Computed values

Al(C2H5)2I adsorbed on Al/Cu-terminated η2-CuAl(001) (axes b < c < a) by rev-vdW-DF2 → ΔZPVE on adsorption 0 eV, q_Bader(ads) -0.31 e, ΔΦ upon adsorption (1 adsorbate per 1.23 nm²) -0.05 eV, highest-frequency harmonic mode of the adsorbate 3012 cm-1
regular Si-Si bond with added 2 H near the interface of SiO2 on relaxed Si0.5Ge0.5(001), within Si0.5Ge0.5, 0.7 Å from interface no. 2 by r²SCAN (remark: one site in one model; not checked against measurements) → ΔE_rxn for passivation at EF = (EC + EV)/2 of Si0.5Ge0.5 (molecular H2 reservoir, negative = exothermic) -0.09 eV
bixbyite Y2O3, defect pair of a substitutional Ca impurity at the Y site and a substitutional N impurity at the O site (CaY–NO), charge -1, spin 1/2, on the Y site with 6 O at a mean 2.28 Å, about C1 symmetry, nucleus: O with 3 Y at 2.21 to 2.29 Å and 1 Ca at 2.38 Å, 3.1 Å from the atom with the most spin by HSE06 → ¹⁷O principal hyperfine coupling constant (smallest in magnitude) -0.35 MHz, ¹⁷O HFC principal value Aii (second largest in magnitude) -0.41 MHz, ¹⁷O principal hyperfine coupling constant (largest in magnitude) -6.50 MHz, core-polarization contribution to the ¹⁷O isotropic hyperfine coupling constant 1.50 MHz
amorphous HfO2 with 6.7 OH per nm², then modified (OH replaced by Cl: 6.7 per nm²), recoil ejection of HfCl4 from the surface, kick along the outward normal to the group HfCl4 as a whole with ligands that it shared with its neighbours, which has 2 Hf-O and 4 Cl-Hf bonds to the surface and whose Hf lies 2.37 Å below the highest atom, 1.19 nm² cell at 0 K, one trajectory after a recoil of 11.8 eV by r2SCAN molecular dynamics (remark: a learned potential made the glass) → potential energy change at 305.03 fs 8.05 eV
c-In2O3, substitutional Na impurity at the In site (NaIn), In site, CN = 6 (O), d_avg = 2.19 Å, M = 1 μB (q = +1), 0 μB (q = 0) by HSE06 (remark: the same atoms are lower as another defect; such values missed their lab check) → effective harmonic phonon energy of the q = +1 potential energy curve in the +1/0 configuration coordinate diagram 25 meV, relaxation energy in charge state 0, from the equilibrium geometry of charge state +1 1.16 eV, HR factor, q = 0, starting at the q = +1 geometry 31, effective harmonic phonon energy of the q = 0 potential energy curve in the +1/0 configuration coordinate diagram 34 meV, emission bandwidth at 0 K for electron capture by a center of charge +1 0.50 eV
freestanding rutile-type TiO2 (P42/mnm) nanosheet with (110) faces and a thickness of 6 cation layers, 2×1 cell, bare, 1 Mg_Ti + 1 V_O per 38 Å² cell, dopants in the second cation layer by r2SCAN+rVV10 (remark: not checked against measurements) → solution energy (taking up rock-salt MgO and giving off rutile TiO2) 1.717 eV per Mg, ΔE_vac(doped) − ΔE_vac(undoped) with ΔE_vac taken as dopant-side face minus far face -0.76 eV
hexagonal TaSi2 [#180], vacancy-mediated Fe diffusion, substitutional on the Ta site, paired with a Ta vacancy, chemical potentials limited by the elemental phases or spontaneous vacancy formation, competing compounds neglected by r²SCAN (remark: this method missed its lab check; an upper bound; a lower path may be missing; diffusion in real samples may be far faster) → diffusion activation energy at the equilibrium vacancy concentration under Ta-rich conditions 8.77 eV, diffusion activation energy at the equilibrium vacancy concentration under Si-rich conditions 7.39 eV
H-terminated Ge(100)-(2×1) (one H per dimer atom), band of the antisymmetric N-C stretch of CH3 bonded to N (3 modes per cell) at the reacting site after the step Ge-H* + Hf(NMe2)4 → Ge-Hf(NMe2)3* + HNMe2, slab model with a cell area of 1.3 nm² by r2SCAN+rVV10 (remark: the product may have lower forms) → lowest harmonic frequency in the band 1177 cm-1, harmonic vibrational frequency of the band's highest mode 1188 cm-1
Al–P bond cleavage in Al(OH)2(H2O)-PH2 (a cluster model of AlP) by H3PO4 in aqueous solution, 3 extra explicit H2O, [etchant] = 1 M, incoming ligand coordinates to the metal first by r2SCAN-D4/SMD//B3LYP-D4 (remark: this method missed its lab check; includes the metal's uptake of water; the metal may hold too few waters) → ΔG of the reactant complex vs. separated reactants (25 °C) -29.4 kJ mol⁻¹, relative Gibbs energy of intermediate 1 (bond intact, new group other than H2O on the metal center, 25 °C, separated reactants = 0) -9.0 kJ mol⁻¹, ΔG(IM2) relative to isolated reactants (bond unbroken, new metal-bound group other than H₂O, T = 25 °C) -47.8 kJ mol⁻¹, Gibbs free energy of TS3 (H transfer) relative to the separated reactants at 25 °C -28.2 kJ mol⁻¹, free energy of intermediate 3 with respect to the isolated reactants at 25 °C (bond not yet cleaved, metal bearing a new group other than water) -102.1 kJ mol⁻¹, ΔG(separated reactants → product complex) at 25 °C -122.1 kJ mol⁻¹
o-Hf0.5Zr0.5O2(100) on a-SiO2, Si atom (bonded to 3 O at 1.63 to 1.65 Å and 1 Si at 2.39 Å; 1.4 Å from the defect's centre; 4.1 Å into the amorphous SiO2 from the interface) at an O vacancy (charge 0; 3.0 Å into the amorphous SiO2 from the interface) in a stack by PBEsol ΔSCF on HSE06 geometries (remark: atoms' shifts narrowly missed their lab check; one small model of the interface; the alloy is an ordered stand-in; the frozen core made Si's shifts 12% too large in test molecules) → Si 2p core-level shift with respect to the mean binding energy in the interior of a-SiO2 without the defect -0.70 eV, Si 2p initial-state shift with respect to the average binding energy in the interior of the amorphous SiO2 without the defect -0.13 eV, total minus initial-state Si 2p BE shift, both measured from the mean line inside the amorphous SiO2 with the defect absent -0.57 eV
bare Ti(0001) slab, C atom (in C3H7O; bonded to 3 H and C; one of 2 alike) of reacted iPrOH (split into C3H7O (on Ti) and H (on Ti)), 0.84 nm⁻² coverage by r2SCAN ΔSCF on r2SCAN+rVV10 geometries (remark: not checked against measurements; other products may be lower) → core-level C 1s binding-energy shift (relative to C bonded to 3 H and C in gaseous iPrOH, a mean over 2 such atoms, after adding the adsorbate-free surface's work function) -1.07 eV, initial-state part of the C 1s shift (relative to C bonded to 3 H and C in gaseous iPrOH, a mean over 2 such atoms, after adding the adsorbate-free surface's work function) 1.26 eV, final-state (screening) part of the C 1s shift (relative to C bonded to 3 H and C in gaseous iPrOH, a mean over 2 such atoms, after adding the adsorbate-free surface's work function) -2.33 eV
dissociation of adsorbed Ir(CH2CHCH2)3 into adsorbed Ir(CH2CHCH2)2(CH2CHCH) and H on CO-precovered Ir(111) (5.6 CO per nm²), periodic surface cell of 1.61 square nanometres by r2SCAN+rVV10//rev-vdW-DF2 (remark: the same calculation in rev-vdW-DF2 missed its lab check on clean surfaces' barriers; the barrier may be too high, as the path starts above the reactants' lowest state; any barrier to entering the layer is left out) → energy of the activated complex relative to the reactant in the gas phase -0.89 eV
cubic Nb [#229], K impurity by r²SCAN (remark: this method missed its lab check on differences between solutes) → equilibrium activation enthalpy of vacancy-assisted diffusion, with its most stable site as the zero of energy 2.66 eV
zinc-blende AlAs [F-43m], vacancy of As, net spin 1 μB at charge 0 and 0 μB at charge -1 by r2SCAN + one-dimensional multiphonon theory with HSE06 coupling (remark: one charge is never the lowest (negative U); from an extrapolated curve; other routes probably dominate; such values missed their lab check badly, and real capture can be far faster) → σn(T = 300 K) for direct multiphonon capture of an electron at a defect of charge 0 1.2e-19 cm², σp (direct multiphonon, 300 K, q = -1) 5.9e-18 cm²
amorphous Ga-Zn oxide (Ga:Zn = 1:2), Ga atom (bonded to 4 O; 3.75 Å from the defect) at an O vacancy holding one H (charge +1; as H on metal; the missing O was bonded to 4 Zn; nearest metals Zn at 1.7 Å, Zn at 1.9 Å, Zn at 2.1 Å, Zn at 2.4 Å and Zn at 3.4 Å) by r²SCAN (remark: not checked against measurements; a learned potential made the glass; without the cell's charged background, about 0.2 eV higher per unit of positive charge; with the core hole its sign may differ) → initial-state Ga 1s core-level shift (CLS) from the mean Ga binding energy in the defect-free film -0.26 eV, Ga 1s binding energy shift in the initial-state approximation, relative to the same atom without the defect -0.22 eV
triclinic ordered GeSe0.75S0.25 [#2], substitutional Nb impurity at the Ge site (NbGe), ordered alloy, host site 2i (neighbors: 1 × S, 2 × Se, ⟨d⟩ = 2.53 Å) by DD-RSH-CAM → distance between Nb and its nearest neighbor S in the -1 charge state 2.53 Å, Δr(Nb) from the lattice site, q = -1 0.77 Å
VAl3 [I4/mmm], (100) surface, D022 structure, 16.8 Å slab, relaxed in the 1×1 cell, cut between atomic planes 1.87 Å apart, with V and Al outermost on both sides, for the Al atom 0.11 Å below the outermost atom by r²SCAN (remark: r2SCAN probably overstates the clean faces' magnetism) → out-of-plane displacement Δz from the bulk site (positive outward) -0.02 Å, displacement parallel to the surface from the ideal bulk site 0.00 Å, Bader effective charge Q 0.02 e, d_min(Al-V) 2.639 Å, atomic magnetic moment 0.04 μB
inward migration of H at the Al3Ti(110) surface with Al termination, most weakly bound H of a 10.0 atoms/nm² adlayer (7 per cell), others left on the surface, from its most stable site ≤2.15 Å deep to the most stable one 2.15–5 Å deep, no tunneling by r2SCAN+rVV10 + harmonic transition-state theory on rescaled rev-vdW-DF2 geometries and vibrations (remark: not checked against measurements) → lg(k/s⁻¹) at 200 °C 1.9, lg(k/s⁻¹) at 300 °C 3.8, lg(k/s⁻¹) at 400 °C 5.2
a-InGaO (In:Ga = 3:1), O atom (bonded to 3 In and 1 Ga; 3.26 Å from the defect) at an O vacancy (charge 0; the missing O was bonded to 4 In; nearest metals In at 1.8 Å, In at 2.0 Å, In at 2.4 Å, In at 2.6 Å and In at 3.3 Å) by r²SCAN (remark: not checked against measurements; a learned potential made the glass; it may ionize in a larger cell; with the core hole its sign may differ) → initial-state O 1s core-level shift (CLS) from the mean O binding energy in the defect-free film 0.94 eV, O 1s binding energy shift in the initial-state approximation, relative to the same atom without the defect 0.09 eV
Cl-decorated N vacancy close to the interface of Si3N4 on Si(001), 0.1 angstroms inside the silicon from interface 1 by HISS (remark: one site in one model; one charge is only metastable; the defect moves or rebonds away from this site; includes a wider rearrangement of the stack; the same calculation in HSE06 missed its lab check) → 0/-1 trap level above the silicon valence band edge 2.46 eV, 0/-2 trap level above the silicon valence band edge 2.18 eV
3C-SiC [#216], substitutional F impurity at the C site (FC), overall spin moment 1 μB when the defect charge is +2, 0 μB when it is +1 by r²SCAN (remark: one vibration describes it poorly; such barriers missed their lab check, and real ones can be far lower) → classical activation energy for hole capture at charge +1, from the CC diagram 0.00 eV
hydroxylated (-111) surface of monoclinic ZrO2 with 4.5 bridging OH groups per nm², N atom (bonded to 2 C and Hf, and to Zr of the surface; one of 2 alike) of intact adsorbed HfCp(NMe2)3, 0.75 nm⁻² coverage by PBEsol ΔSCF on r2SCAN+rVV10 geometries (remark: its lab check passed, but had no case like this; partly dissociated, with a bond stretched by over 18%; at best metastable, as a reacted form is lower; a bond of the surface opens) → binding energy Eb of the nitrogen 1s level with respect to the vacuum level of the surface without adsorbates (calibrated to one measured line) 402.69 eV
slab of Si(100)-(2×1) with each dimer atom capped by one H and HCl subsequently added at an areal density of 5.1 nm⁻², recoil ejection of SiH3 from the surface, 4.047 eV of recoil energy imparted along the outward normal to the entire SiH3 moiety, attached via 1 Si–Si bond with its Si lying 2.39 Å beneath the topmost atom, 1.18 nm² simulation cell, 0 K, single run by r2SCAN molecular dynamics → magnetic moment summed over the atomic spheres of the SiH3 at 10.43 fs 0.00 μB, magnetic moment summed over the atomic spheres of the SiH3 at 23.01 fs 0.00 μB, magnetic moment summed over the atomic spheres of the SiH3 at 38.41 fs 0.00 μB, magnetic moment summed over the atomic spheres of the SiH3 at 62.61 fs 0.19 μB, magnetic moment summed over the atomic spheres of the SiH3 at 97.7 fs 0.27 μB, magnetic moment summed over the atomic spheres of the SiH3 at 147.89 fs 0.32 μB
interstitial H near the HfO2/Ge(001) interface, 1.2 Å into the Ge from interface 2, the lower (001) face of Ge against HfO2, bonded to 1 O at charge +1, bonded to 1 O at charge -1, Fermi level at the VBM of Ge, against H2 molecules by HSE06 (remark: one site in one model; its depth differs with its charge; not checked against measurements) → formation energy of the defect with charge q = +1 -0.23 eV
the gas-phase protolysis GeHF3 + HF → GeF4 + H2 by ωB97X-D3(BJ) → Ge-F bond length in the first product (bond formed by the reaction) 1.70 Å, MBO(Ge–F) for the new bond in the first product 1.07, Ge Hirshfeld charge (first product) 0.77 e, newly formed H–H bond length in the second product 0.76 Å, order of the new H–H bond in the second reaction product from Mayer analysis 1.00
amorphous Si2N2O with 1.7 × 10¹⁴ NH2/cm², 3.4 × 10¹⁴ OH/cm² and 3.4 × 10¹⁴ NH/cm², etch step (*NH)2(*O)SiF + HCl(g) → (*NH)2SiClF + *OH (HCl breaking the Si-O back bond), initial-state bond distances at the Si site: 1.59 Å to F, 1.64 Å to O, 1.69 and 1.71 Å to N, with the 1.64 Å bond breaking, surface cell of 1.18 nm² by rev-vdW-DF2//r2SCAN+rVV10 (remark: not checked against measurements; one patch of a glass that a learned potential made; one site of one small amorphous model; the surface is metastable, as it has a lower form) → energy change on forming the product from the separated reactants at the most favourable site identified -0.31 eV
the reaction Mo(PhMe)2* → Mo(PhMe)* + PhMe* on Mo(110) precovered with 9.1 O per nm², 1.75 nm² cell by harmonic transition-state theory on RPBE//rev-vdW-DF2 (remark: the barrier may be too high, as the path starts above the reactants' lowest state; the path may rise further; any barrier to entering the layer is left out; only an estimate, as no saddle converged; may be too fast, as any rise to the separated fragments isn't counted) → log10 of the probability of reaction per impinging gas molecule at 300 °C, provided the layer does not block it -28.9
ZnSe [F-43m], cleavage on the (111) plane, with a stepped cut in a cell of 8.02 × 8.02 Å at 60° by HSE06 on r2SCAN geometries (remark: not checked against measurements; may depend on the slab's thickness) → relaxed work of separation W_sep for the lowest-energy structure found with r2SCAN (both surfaces combined) 1.113 J m⁻²
one extra Ir atom in amorphous SiC:H containing 42% H, charge state q = -1, electron chemical potential at midgap, average over the cells' most stable sites by PBEsol on r2SCAN geometries (remark: not checked against measurements; the glass is a bond-switching model) → heat of solution relative to bulk Ir 0.77 eV, insertion energy relative to an isolated Ir atom -7.60 eV
RhCl_ads → Rh_ads + Cl_ads on the (100) surface of rhodium by rev-vdW-DF2 (remark: this method puts whole depositions too far uphill) → ΔEr (each adsorbed species calculated separately) -0.23 eV
O-modified Al(111) (1.2 O nm⁻² added to the bare surface), recoil ejection of Al from the surface, kick along the outward normal to Al, 9 Al-Al and 1 Al-O bonds to the surface, 0.76 Å below the highest atom, 0.83 nm² cell at 0 K by r2SCAN molecular dynamics (remark: this method missed its lab check on differences between elements' cohesive energies; from the kinematics of one elastic head-on hit from behind, so not a sputtering threshold) → lowest helium ion kinetic energy that can impart the threshold recoil 11.3 eV, lowest neon ion kinetic energy that can impart the threshold recoil 5.20 eV, lowest argon ion kinetic energy that can impart the threshold recoil 5.29 eV, lowest krypton ion kinetic energy that can impart the threshold recoil 6.90 eV, lowest xenon ion kinetic energy that can impart the threshold recoil 8.99 eV, critical electron-beam energy for recoil ejection 59.1 keV
second transition state in the aqueous cleavage of the Si-N bond of Si(SiH3)(NH2)2-NHSiH3 (a cluster model of silicon-rich nitride) by HF with H3O⁺, 3 further explicit waters, etchant at 1 mol/L, its parts already together, associative path; at this point: 2 H transfers by B3LYP-D4/C-PCM → distance between the central Si and the leaving N 1.717 Å, magnitude of the imaginary vibrational frequency 637 cm-1